Calculations on tetragonal tungsten bronze Ba3TiTa4O15 in P4/mbm with DFT (r2SCAN) yield an electron density-of-states effective mass of 3.0 m_e, a conduction band effective density of states Nc at 300 K of 1.3e+20 cm⁻³, an energy difference between the first and second conduction bands of 0.00 eV, a valence-band hole effective mass of 5.6 m_e, a density-of-states mass md* for holes of 8.7 m_e and a hole effective density of states (Nv) at 300 K of 6.5e+20 cm⁻³.
With DFT (r2SCAN), we obtain for Ba6Ru3O12Cl2 in P-3m1 an electron density-of-states effective mass of 8.4 m_e, a conduction band effective density of states Nc at 300 K of 6.1e+20 cm⁻³, a CB1–CB2 separation within the CBM spin channel of 0.02 eV, a valence-band hole effective mass of 29 m_e, a density-of-states mass md* for holes of 9.4 m_e and a hole effective density of states (Nv) at 300 K of 7.2e+20 cm⁻³.
Calculations on monoclinic potassium chlorate with DFT (r2SCAN) yield an electron density-of-states effective mass of 3.5 m_e, a conduction band effective density of states Nc at 300 K of 1.7e+20 cm⁻³, an energy difference between the first and second conduction bands of 0.00 eV, a valence-band hole effective mass of 9.5 m_e, a density-of-states mass md* for holes of 11 m_e and a hole effective density of states (Nv) at 300 K of 9.5e+20 cm⁻³.
With r²SCAN+U, we obtain for AcMn3Cr4O12 in Im-3 an electron density-of-states effective mass of 21 m_e, a conduction band effective density of states Nc at 300 K of 2.5e+21 cm⁻³, a CB1–CB2 separation within the CBM spin channel of 0.00 eV, a valence-band hole effective mass of 4.0 m_e, a density-of-states mass md* for holes of 8.3 m_e and a hole effective density of states (Nv) at 300 K of 6e+20 cm⁻³.